First-principles data

Within r²SCAN, a (411)-oriented surface of cubic Mg17Si12 (magnesium silicide) (space group I-43m, No. 217) (remark: perhaps lowered by a distortion) is found to have a surface energy σ of 0.46 J/m^2. Within r²SCAN, a (21-1)-oriented surface of monoclinic TaSbO5 (space group P21/c, No. 14) is found to have a surface energy σ of 1.22 J/m^2. A (013)-oriented surface of orthorhombic Zr6O11 (zirconium oxide) (space group Pmm2, No. 25) was studied in r²SCAN, where its surface energy σ equals 1.25 J/m^2. A (0001)-oriented surface of hexagonal K4Mo14N21 (potassium molybdenum nitride) (space group P-6, No. 174) was studied in r²SCAN, where its surface energy σ equals 0.66 J/m^2. Within r2SCAN+rVV10, the (010) surface of YSc2Ge6SbTe12 (space group C2/m) is found to have a surface energy σ of 0.43 J/m^2. Within r²SCAN, the (010) surface of CsYbGaSe3 (space group Cmcm) is found to have a surface energy σ of 0.23 J/m^2. Within r²SCAN, a (201)-oriented surface of α-strontium metatantalate is found to have a surface energy σ of 0.97 J/m^2. The (110) surface of Ti3Co4Be7Si (space group Fm-3m) (no spin) was studied in r²SCAN, where its surface energy σ equals 2.65 J/m^2. Within r²SCAN, a (110)-oriented surface of tetragonal CsBa2Sr2Ca2H5S4 (space group I4/mmm, No. 139) is found to have a surface energy σ of 0.42 J/m^2. Within r²SCAN, a (101)-oriented surface of tetragonal Pd2AuTl intermetallic (space group P4/mmm, No. 123) is found to have a surface energy σ of 1.08 J/m^2. A (110)-oriented surface of monoclinic RbGaSe2 (rubidium gallium selenide) (space group C2/c, No. 15) was studied in r2SCAN+rVV10, where its surface energy σ equals 0.19 J/m^2. A (010)-oriented surface of orthorhombic Cu2NS4 (space group Pca21, No. 29) was studied in r2SCAN+rVV10 (remark: perhaps lowered by a distortion), where its surface energy σ equals 0.11 J/m^2. Within r²SCAN, the (210) surface of LiAsTeO6 (space group P42nm) (remark: may be polar) is found to have a surface energy σ of 1.22 J/m^2. Within r²SCAN, a (001)-oriented surface of orthorhombic Hf3GaN (hafnium gallium nitride) (space group Cmcm, No. 63) is found to have a surface energy σ of 2.23 J/m^2. A (210)-oriented surface of triclinic LiCuAl2Ge4N8 (space group P1, No. 1) was studied in r²SCAN (remark: may be polar), where its surface energy σ equals 1.99 J/m^2. Within r²SCAN, the (10-10) surface of PtGa (space group P63/mmc) is found to have a surface energy σ of 1.07 J/m^2. A (100)-oriented surface of cubic ZrTaC (zirconium tantalum carbide) (space group F-43m, No. 216) was studied in r²SCAN, where its surface energy σ equals 2.00 J/m^2. A (100)-oriented surface of orthorhombic HfSb2O5 (space group Pbcn, No. 60) was studied in r²SCAN, where its surface energy σ equals 0.46 J/m^2. A (110)-oriented surface of tetragonal Sr3LaAl2Ta2O12 (space group P-4m2, No. 115) was studied in r²SCAN, where its surface energy σ equals 1.32 J/m^2. The (11-20) surface of Zr2TaRe3 (space group R-3m) was studied in r²SCAN, where its surface energy σ equals 2.95 J/m^2. A (10-11)-oriented surface of rhombohedral NaSr3SbO6 (space group R-3c, No. 167) was studied in r²SCAN (remark: may be polar), where its surface energy σ equals 1.25 J/m^2. Within r²SCAN, a (112)-oriented surface of tetragonal NiPd4 intermetallic (space group I4/m, No. 87) is found to have a surface energy σ of 1.84 J/m^2. Within r²SCAN, a (001)-oriented surface of tetragonal Li3Cd2Zn2NbS8 (space group P-4, No. 81) is found to have a surface energy σ of 0.40 J/m^2. The (101) surface of TaNiPd2 (space group I4/mmm) (no spin) was studied in r²SCAN, where its surface energy σ equals 2.48 J/m^2.